Simulation summary

Q: What does r2SCAN give for the V_Ni–I complex in Ni3Si (Pm-3m, no. 221) (I coordinated by 11 Ni and 1 Si, one Si displaced from its lattice site onto the Ni sublattice)?
A: The ħω_min of the three I normal modes (frozen host) is 20 meV, the second-lowest of the three local vibrational mode energies of I (host atoms fixed) is 21 meV and the energy of the highest of the three local vibrational modes of I in a frozen host lattice is 22 meV.